CsPuCl₅ (space group C2/c) | r2SCAN+rVV10 | closest Pu–Cl contact distance: 2.54 Å | closest Cs–Cl contact distance: 3.55 Å
YNi₂Si (space group Pnma) | r2SCAN | average Bader charge of Y: 1.65 e | average Bader charge of Ni: -0.67 e | average Bader charge of Si: -0.31 e